DFT results

Within r2SCAN+rVV10, the reaction C5H9O2* + H2 → tBuCOOH + H* at a full inhibitor layer of pivalic acid (bound by tBuCOOH + OH* → C5H9O2* + H2O; 2.8 per nm²) on a-SiO₂ slab with 4.1 surface OH per nm² (1.45 nm² cell) (remark: one patch of a glass that a learned potential made; the slab has a lower form) is found to have a H–O separation at the saddle point for the bond that forms of 1.34 angstrom, a H–Si separation at the saddle point for the bond that forms of 1.74 angstrom, a H-H separation in the transition state, bond broken in the reaction of 0.91 angstrom, a d_TS(O–Si) of the bond cleaved in the reaction of 1.77 angstrom, a lower bound on the magnitude of the imaginary vibrational frequency at the transition state of 749 cm-1 and a ZPE correction to E_TS (reference: separated reactants) of 0.14 eV.